Simulation summary

Compound  Symmetry  measured  Method  Result
yttrium zirconium nitride (Y2ZrN3)  #164  -  r2SCAN  line resistivity at 8 nm linewidth and 300 K (square cross-section, r2SCAN with any spin-orbit coupling correction) 36.0 micro-ohm cm; electron transport relaxation time τtr at 300 K (Drude model, r2SCAN, incl. any SOC correction) 10.6 fs; r2SCAN Ziman electron-phonon resistivity at 77 K, SOC-corrected where applicable 1.32 micro-ohm cm; plasma frequency (r2SCAN, with any SOC correction) 4.68 eV; phonon-limited TCR at 300 K (r2SCAN, including any SOC correction) 0.464 % per K; maximum-to-minimum directional resistivity ratio from r2SCAN with any spin-orbit coupling correction 1.86
Mg3TeSe2  #15  -  r2SCAN  rigidity modulus 40 GPa; tensile modulus 99 GPa
chalcopyrite CuAlTe2  -  density = 5.5 g/cm³ (chalcopyrite)  r2SCAN+rVV10  ρ 5.31 g cm⁻³; formation energy ΔEcp relative to the most competing phases -32 meV atom⁻¹; cohesive energy of the solid 3.62 eV atom⁻¹
ruthenium molybdenum selenide (RuMo2Se4)  #2  -  r2SCAN  rigidity modulus 31 GPa; tensile modulus 77 GPa